Computed values

- B3N2P (space group I-4m2), at 3 GPa: GGA-PBEsol minimum optical phonon frequency ω_min at the Γ point (imaginary modes negative) 349.4 cm⁻¹
- ordered WS₀.₇₅Se₁.₂₅ (space group P3m1, #156), +2.4% equibiaxial strain in (0001), other strain components zero: rVV10 minimum optical phonon frequency ω_min at the Γ point (imaginary modes negative) 13.29 cm⁻¹
- Ba2HfSe4 (space group I4/mmm): r²SCAN minimum optical phonon frequency ω_min at the Γ point (imaginary modes negative) 33.65 cm⁻¹
- ScTlTe₃ (space group Cmc2₁, #36): rVV10 minimum optical phonon frequency ω_min at the Γ point (imaginary modes negative) 18.77 cm⁻¹